First-principles data

Q: What does HSE06 give for BiMgO3 (bismuth magnesium oxide) [R-3, #148]?
A: The theoretical Eg (direct) is 2.15 eV, the theoretical SOC-corrected band gap is 1.73 eV and the theoretical minimum direct band gap with spin-orbit coupling is 2.09 eV.

Task: estimate the HSE06 result for Rb2BaPb2S4 (rubidium barium lead sulfide) [C2/m, #12].
Answer: theoretical Eg (direct) 1.88 eV, theoretical SOC-corrected band gap 1.71 eV and theoretical minimum direct band gap with spin-orbit coupling 1.73 eV

Task: estimate the r2SCAN+U result for AgCo(SeO4)2 [C2/m, #12].
Answer: theoretical Eg (direct) 0.53 eV

Task: estimate the HSE06 result for Y7CoCl12 (yttrium cobalt chloride) [R-3, #148].
Answer: theoretical Eg (direct) 0.79 eV and theoretical SOC-corrected band gap 0.79 eV